According to r²SCAN+rVV10 with HSE06 band edges, the Ta(100)/SrY2O4(001) contact (remark: this method failed a lab check: a barrier's change between two metals on one substrate) has an electron barrier of 0.795 eV and a hole barrier of 4.51 eV.
At the r²SCAN+rVV10 with HSE06 band edges level, the TaO2(100)/ZnSnF6(01-12) contact (remark: this method failed a lab check: a barrier's change between two metals on one substrate) shows an electron barrier of 0.334 eV and a hole barrier of 5.99 eV.
According to r²SCAN+rVV10 with HSE06 band edges, HfO2(101) (tetragonal zirconia type) covered by Sn(100) has an electron barrier of 2.04 eV.
According to r²SCAN+rVV10 with HSE06 band edges, the Rh(110)/CoSb3(110) contact (remark: this method failed a lab check: a barrier's change between two metals on one substrate) has an electron barrier of 0.597 eV and a hole barrier of 0.197 eV.
According to r²SCAN+rVV10 with HSE06 band edges, the Ta(100)/Ba2ZnSb2(010) contact (remark: this method failed a lab check: a barrier's change between two metals on one substrate) has an electron barrier of 0.157 eV and a hole barrier of 0.458 eV.
According to r²SCAN+rVV10 with HSE06 band edges, P63/mcm Zr5Ge3(0001) on R-3c Al2O3(0001) (remark: this method failed a lab check: a barrier's change between two metals on one substrate) has an electron barrier of 3.66 eV and a hole barrier of 4.54 eV.
At the r²SCAN+rVV10 with HSE06 band edges level, zircon-structured HfSiO4(100) covered by Pt3Sn(111) shows an electron barrier of 3.22 eV.
According to r²SCAN+rVV10 with HSE06 band edges, the LaCu2(10-10)/MoO3(100) contact (remark: this method failed a lab check: a barrier's change between two metals on one substrate) has an electron barrier of 0.150 eV and a hole barrier of 3.05 eV.
At the r²SCAN+rVV10 with HSE06 band edges level, the IrO2(110)/PtO2(110) contact (remark: this method failed a lab check: a barrier's change between two metals on one substrate) shows an electron barrier of 0.675 eV and a hole barrier of 1.44 eV.
According to r²SCAN+rVV10 with HSE06 band edges, 1L GaSe on a W(110) electrode (remark: the sheet didn't stay whole; this method failed a lab check: a barrier's change between two contacts, against spectra) has an electron barrier of 1.32 eV and a hole barrier of 1.66 eV.
At the r²SCAN+rVV10 with HSE06 band edges level, Fm-3m Cu(111) on P21/m HfSe3(001) (remark: this method failed a lab check: a barrier's change between two metals on one substrate) shows an electron barrier of 0.128 eV and a hole barrier of 0.699 eV.
According to r²SCAN+rVV10 with HSE06 band edges, Pm-3m LaPd3(100) on P4/nmm LaOBr(001) (remark: this method failed a lab check: a barrier's change between two metals on one substrate) has an electron barrier of 1.57 eV and a hole barrier of 3.46 eV.
At the r²SCAN+rVV10 with HSE06 band edges level, the Al(100)/In6WO12(11-20) contact, coincidence cell 2 (remark: this method failed a lab check: a barrier's change between two metals on one substrate) shows an electron barrier of 0.118 eV and a hole barrier of 3.60 eV.
At the r²SCAN+rVV10 with HSE06 band edges level, the Pd2B(010)/BaO(100) contact (remark: this method failed a lab check: a barrier's change between two metals on one substrate) shows an electron barrier of 1.26 eV and a hole barrier of 1.96 eV.
At the r²SCAN+rVV10 with HSE06 band edges level, Pnma Ni2Si(100) on I41/a SrMoO4(112) (remark: this method failed a lab check: a barrier's change between two metals on one substrate) shows an electron barrier of 0.694 eV and a hole barrier of 4.49 eV.
At the r²SCAN+rVV10 with HSE06 band edges level, the tetragonal MoO2(001)/cubic GeTe(100) contact, coincidence cell 2 (remark: this method failed a lab check: a barrier's change between two metals on one substrate) shows an electron barrier of 0.223 eV and a hole barrier of 0.0587 eV.
According to r²SCAN+rVV10 with HSE06 band edges, Fm-3m Co2FeSi(110) on P4mm BaTiO3(110) (remark: this method failed a lab check: a barrier's change between two metals on one substrate) has an electron barrier of 0.0692 eV and a hole barrier of 3.22 eV.
At the r²SCAN+rVV10 with HSE06 band edges level, Ca(001) on Sc2O3(110) (bixbyite structure) shows an electron barrier of 0.975 eV.
According to r²SCAN+rVV10 with HSE06 band edges, P63/mmc AlTi4N3(0001) on R-3 CaSnF6(01-12) (remark: this method failed a lab check: a barrier's change between two metals on one substrate) has an electron barrier of 0.244 eV and a hole barrier of 7.73 eV.
According to r²SCAN+rVV10 with HSE06 band edges, the Al(100)/hexagonal GaN(10-10) contact (remark: this method failed a lab check: a barrier's change between two metals on one substrate) has an electron barrier of 0.945 eV and a hole barrier of 2.25 eV. When Al on GaN is measured, the Schottky barrier for electrons is 0.8 eV (n-type, chemically cleaned, air-exposed, SXPS) and the Schottky barrier for holes is 2.5 eV (chemically cleaned, air-exposed surface, SXPS).
At the r²SCAN+rVV10 with HSE06 band edges level, Rh(001) on MoO3(100) (molybdite structure) shows an electron barrier of 0.386 eV.
At the r²SCAN+rVV10 with HSE06 band edges level, the LaZn5(10-10)/LaScO3(100) contact (remark: this method failed a lab check: a barrier's change between two metals on one substrate) shows an electron barrier of 2.14 eV and a hole barrier of 3.70 eV.
According to r²SCAN+rVV10 with HSE06 band edges, the PtSi(011)/GeS2(001) contact (remark: this method failed a lab check: a barrier's change between two metals on one substrate) has an electron barrier of 1.78 eV and a hole barrier of 1.68 eV.
At the r²SCAN+rVV10 with HSE06 band edges level, Fm-3m Ag(110) on Pnma La2TiO5(001), fit 2 (remark: this method failed a lab check: a barrier's change between two metals on one substrate) shows an electron barrier of 1.49 eV and a hole barrier of 3.61 eV.
At the r²SCAN+rVV10 with HSE06 band edges level, trigonal boria-structured B2O3(01−11) covered by Sb(0001) shows an electron barrier of 3.31 eV.
At the r²SCAN+rVV10 with HSE06 band edges level, Fm-3m Cu(100) on I4/mmm BaO2(001) (remark: this method failed a lab check: a barrier's change between two metals on one substrate) shows an electron barrier of 2.30 eV and a hole barrier of 1.56 eV.
According to r²SCAN+rVV10 with HSE06 band edges, 1L ZrS2 on a Pd(111) electrode (remark: this method failed a lab check: a barrier's change between two contacts, against spectra) has an electron barrier of 0.598 eV and a hole barrier of 1.39 eV.
According to r²SCAN+rVV10 with HSE06 band edges, the NbP(101)/YCuO2(10-10) contact (remark: this method failed a lab check: a barrier's change between two metals on one substrate) has an electron barrier of 1.78 eV and a hole barrier of 2.15 eV.
According to r²SCAN+rVV10 with HSE06 band edges, the Pt(110)/Ag3PSe4(010) contact (remark: this method failed a lab check: a barrier's change between two metals on one substrate) has an electron barrier of 0.819 eV and a hole barrier of 0.509 eV.
According to r²SCAN with HSE06 band edges, Ta on BP(110) (remark: this method failed a lab check: a barrier's change between two contacts on one III–V crystal; this method failed a lab check: a barrier's change between two nitrides or other such compounds on Si or Ge) has an electron barrier of 0.986 eV and a hole barrier of 0.961 eV.
According to r²SCAN+rVV10 with HSE06 band edges, the Re(10-10)/GaBO3(10-14) contact (remark: this method failed a lab check: a barrier's change between two metals on one substrate) has an electron barrier of 1.91 eV and a hole barrier of 4.40 eV.
According to r²SCAN+rVV10 with HSE06 band edges, Pm-3m YPd3(111) on P63/mmc ScAl3C3(0001) (remark: this method failed a lab check: a barrier's change between two metals on one substrate) has an electron barrier of 0.697 eV and a hole barrier of 0.0328 eV.